According to HSE06 hybrid DFT, monoclinic Sn5CdTe5Se (Cm, No. 8) (remark: doubtful: so small a gap may close between the k-points) has a calculated bandgap of 0.1 eV.

According to TPSS, the orthorhombic Rb3TaSe2Po2(110) surface (Fmm2, No. 42) (21.2-Å-thick slab) (remark: doubtful: it includes the strain energy of another functional's geometry) has an E_surf of 0.1 J/m².